At the r2SCAN+SOC level, a (10-10) slab of intermetallic MgScPt (P-62m, no. 189) (18.4 Å film) (remark: doubtful: it includes the strain energy of another functional's geometry) shows a surface energy γ of 1.32 J/m².

At the PET-OMat-S (machine-learned potential) level, SrRhGe<sub>3</sub> (strontium rhodium germanide) (I4mm, no. 107) shows a softest optical mode frequency at q = 0 (negative if unstable) of 95.31 cm-1.

At the HSE06 level, the (100) surface of RbAuS2 (Cmcm) (11.4 Å film) shows an electron affinity of 3.29 eV.

According to r2SCAN, Pt<sub>5</sub>SnSb (platinum tin antimonide) (P4/mmm, no. 123) has a density of states within about 0.4 eV of the Fermi energy of 0.357 states/eV per atom.